Computed values

r2SCAN with HSE06 band edges run on InN, Re_In defect (remark: a further charge may be stable; this method missed its lab check) finished: highest stable charge state = 4 e, minimum stable charge q_min = 0.00 e
HSE06 hybrid DFT run on rhombohedral Bi2Se3 (space group #166), Be_Bi defect (remark: a further charge may be stable; this method missed its lab check) finished: highest stable charge state = 1 e, minimum stable charge q_min = -1 e
r2SCAN+rVV10 with HSE06 band edges run on zinc-blende CdTe (space group F-43m), interstitial Au (remark: a lower state may be missing) finished: highest stable charge state = 1 e, minimum stable charge q_min = 0.00 e
HSE06 hybrid DFT run on B4C (space group #8), Bi_C defect, on the 2a site with 6 B neighbours at a mean 1.74 Å (remark: this method missed its lab check) finished: highest stable charge state = 1 e, minimum stable charge q_min = -1 e
HSE06 hybrid DFT run on zinc-blende BP (space group F-43m), Ir on B's site (remark: a charge may not be stable) finished: highest stable charge state = 2 e
dielectric-dependent range-separated hybrid r2SCAN run on Ru substitution at Mo paired with a neighbouring H adatom, free-standing 2D 2H-MoS2 finished: most positive stable charge state = 1 e, most negative thermodynamically stable charge = -1 e
DD-RSH-CAM run on InAl3As4 (space group #215), W_i defect, an ordered alloy (remark: a lower state may be missing; a charge may not be stable; this method missed its lab check) finished: highest stable charge state = 3 e
HSE06 hybrid DFT run on GaAlSb2 (space group #115), Ni_Al defect, an ordered alloy (remark: this method missed its lab check) finished: highest stable charge state = 0.00 e
HSE06 hybrid DFT run on Ga7AlAs8 (space group #216), Mo_i defect, an ordered alloy (remark: a lower state may be missing; a further charge may be stable; this method missed its lab check) finished: highest stable charge state = 2 e, minimum stable charge q_min = 0.00 e
HSE06 hybrid DFT run on yttrium aluminum garnet (Y3Al5O12), K_Y defect (remark: a further charge may be stable) finished: highest stable charge state = 1 e, minimum stable charge q_min = -2 e
r2SCAN+rVV10 with HSE06 band edges run on rock-salt PbSe (space group Fm-3m), Mo on Pb's site (remark: a charge may not be stable; a further charge may be stable; this method missed its lab check) finished: highest stable charge state = 2 e
HSE06 hybrid DFT run on GaAl3P4 (space group #215), Mg_Al defect, an ordered alloy (remark: a further charge may be stable; not checked against measurements) finished: highest stable charge state = 0.00 e, minimum stable charge q_min = -1 e